Computed values

## N on Si's site near the interface of SiO2 on the polar faces of 4H-SiC, 0.6 Å into the 4H-SiC from interface 2, the C face, (000-1), of 4H-SiC against SiO2, at a site bonded to 4 C
HSE results
remark: one site in one model; includes a wider rearrangement of the stack; this method missed its lab check; includes rebonding
Franck–Condon level for 0 → -1 above the valence band top of 4H-SiC: 3.62 eV
Franck-Condon relaxation energy in charge state -1 after the vertical transition from 0: 1.06 eV
Franck–Condon level for -1 → 0 above the valence band top of 4H-SiC: 0.67 eV
Franck-Condon relaxation energy in charge state 0 after the vertical transition from -1: 1.89 eV
ΔQ between the relaxed geometries of charge states 0 and -1: 17.6 amu^½ Å